Computed values

Formula, Symmetry, Theory, Remark, Result
orthorhombic CaSn2Se3, Immm, r2SCAN+rVV10, -, hydrostatic pressure coefficient of the energy gap -52.8 meV/GPa; calculated dE_g/d ln V 2.90 eV; calculated aV (lowest direct gap) 2.59 eV; bulk modulus (K) 55.0 GPa
orthorhombic Y4O4Te3, Amm2, r2SCAN, -, hydrostatic pressure coefficient of the energy gap 9.5 meV/GPa; calculated dE_g/d ln V -0.78 eV; calculated aV (lowest direct gap) -0.94 eV; bulk modulus (K) 82.9 GPa
trigonal CsAu3Se2, P-3m1, r2SCAN+rVV10, -, hydrostatic pressure coefficient of the energy gap -181 meV/GPa; calculated dE_g/d ln V 3.31 eV; calculated aV (lowest direct gap) 4.37 eV; bulk modulus (K) 18.3 GPa
TlReF6, C2/m, r2SCAN, -, hydrostatic pressure coefficient of the energy gap -43.5 meV/GPa; calculated dE_g/d ln V 0.87 eV; calculated aV (lowest direct gap) 0.50 eV; d ln μ/d ln V of the magnetic moment μ 0.03; bulk modulus (K) 20.1 GPa
rhombohedral Sr3Ni2O6, R-3c, r2SCAN+U, -, hydrostatic pressure coefficient of the energy gap 1.7 meV/GPa; calculated dE_g/d ln V -0.21 eV; d ln μ/d ln V of the magnetic moment μ 0.10; bulk modulus (K) 128 GPa
orthorhombic ordered Cs0.25Rb0.75Br, Cmmm, r2SCAN+rVV10, -, hydrostatic pressure coefficient of the energy gap 165 meV/GPa; calculated dE_g/d ln V -2.50 eV; calculated aV (lowest direct gap) -2.50 eV; bulk modulus (K) 15.2 GPa
CaMn(CO3)2, R-3, r2SCAN+U, -, hydrostatic pressure coefficient of the energy gap -34.3 meV/GPa; calculated dE_g/d ln V 3.14 eV; d ln μ/d ln V of the magnetic moment μ 0.04; bulk modulus (K) 91.4 GPa
orthorhombic Mg14FeAlO16, Pmmm, r2SCAN+U, -, hydrostatic pressure coefficient of the energy gap 40.0 meV/GPa; calculated dE_g/d ln V -6.68 eV; d ln μ/d ln V of the magnetic moment μ 0.04; bulk modulus (K) 167 GPa
CaFeGaO4, Cmcm, r2SCAN+U, -, hydrostatic pressure coefficient of the energy gap -2.0 meV/GPa; calculated dE_g/d ln V 0.24 eV; calculated aV (lowest direct gap) 0.22 eV; d ln μ/d ln V of the magnetic moment μ 0.02; bulk modulus (K) 118 GPa
triclinic Mn3TeO8, P1, r2SCAN+U, -, hydrostatic pressure coefficient of the energy gap -7.3 meV/GPa; calculated dE_g/d ln V 1.29 eV; calculated aV (lowest direct gap) 1.34 eV; d ln μ/d ln V of the magnetic moment μ 0.34; bulk modulus (K) 176 GPa
monoclinic Ag2BiF6, C2/m, r2SCAN, -, hydrostatic pressure coefficient of the energy gap 19.7 meV/GPa; calculated dE_g/d ln V -1.15 eV; calculated aV (lowest direct gap) -1.15 eV; d ln μ/d ln V of the magnetic moment μ 0.05; bulk modulus (K) 58.3 GPa
monoclinic CaLaCrTaO6, Pc, r2SCAN+U, -, hydrostatic pressure coefficient of the energy gap -89.8 meV/GPa; calculated dE_g/d ln V 10.6 eV; calculated aV (lowest direct gap) 10.3 eV; d ln μ/d ln V of the magnetic moment μ 0.26; bulk modulus (K) 118 GPa
monoclinic Fe(SO4)F, C2/c, r2SCAN+U, -, hydrostatic pressure coefficient of the energy gap 55.4 meV/GPa; calculated dE_g/d ln V -2.92 eV; d ln μ/d ln V of the magnetic moment μ 0.01; bulk modulus (K) 52.7 GPa
monoclinic SmMo2SbO9, C2/c, r2SCAN, 4f levels left out, hydrostatic pressure coefficient of the energy gap -39.1 meV/GPa; calculated dE_g/d ln V 1.88 eV; calculated aV (lowest direct gap) 1.93 eV; bulk modulus (K) 48.1 GPa
orthorhombic ordered BaTe0.75Se0.25, Pmmm, r2SCAN+rVV10, -, hydrostatic pressure coefficient of the energy gap -54.9 meV/GPa; calculated dE_g/d ln V 1.87 eV; calculated aV (lowest direct gap) 1.87 eV; bulk modulus (K) 34.1 GPa
monoclinic SrCa2MgF8, P2/m, r2SCAN, -, hydrostatic pressure coefficient of the energy gap 59.8 meV/GPa; calculated dE_g/d ln V -4.97 eV; calculated aV (lowest direct gap) -4.86 eV; bulk modulus (K) 83.1 GPa
cubic perovskite CsSrCl3, -, r2SCAN+rVV10, -, hydrostatic pressure coefficient of the energy gap 126 meV/GPa; calculated dE_g/d ln V -3.13 eV; calculated aV (lowest direct gap) -2.76 eV; bulk modulus (K) 24.9 GPa
rhombohedral NaBa3BiO6, R-3c, r2SCAN, -, hydrostatic pressure coefficient of the energy gap 55.7 meV/GPa; calculated dE_g/d ln V -4.58 eV; calculated aV (lowest direct gap) -4.61 eV; bulk modulus (K) 82.1 GPa
Cu2MgGeTe4, I-42m, r2SCAN+rVV10, -, hydrostatic pressure coefficient of the energy gap 21.5 meV/GPa; calculated dE_g/d ln V -1.13 eV; calculated aV (lowest direct gap) -2.74 eV; bulk modulus (K) 52.7 GPa
tetragonal CsMnP, P4/nmm, r2SCAN+rVV10, -, hydrostatic pressure coefficient of the energy gap -131 meV/GPa; calculated dE_g/d ln V 3.01 eV; calculated aV (lowest direct gap) 3.01 eV; d ln μ/d ln V of the magnetic moment μ 0.15; bulk modulus (K) 23.0 GPa
orthorhombic AgPdSbSe3, P212121, r2SCAN+rVV10, -, hydrostatic pressure coefficient of the energy gap -40.6 meV/GPa; calculated dE_g/d ln V 1.46 eV; calculated aV (lowest direct gap) 1.73 eV; bulk modulus (K) 35.9 GPa
monoclinic Y2CuGe2O8, Cm, r2SCAN, -, hydrostatic pressure coefficient of the energy gap -33.8 meV/GPa; calculated dE_g/d ln V 3.18 eV; d ln μ/d ln V of the magnetic moment μ 0.19; bulk modulus (K) 94.2 GPa
monoclinic SrY2IrO6, P21/c, r2SCAN, -, hydrostatic pressure coefficient of the energy gap -0.1 meV/GPa; calculated dE_g/d ln V 0.01 eV; calculated aV (lowest direct gap) -0.27 eV; d ln μ/d ln V of the magnetic moment μ 0.13; bulk modulus (K) 113 GPa
NaAu(SO4)2, P21/c, r2SCAN, -, hydrostatic pressure coefficient of the energy gap -11.8 meV/GPa; calculated dE_g/d ln V 0.29 eV; calculated aV (lowest direct gap) 0.20 eV; bulk modulus (K) 24.3 GPa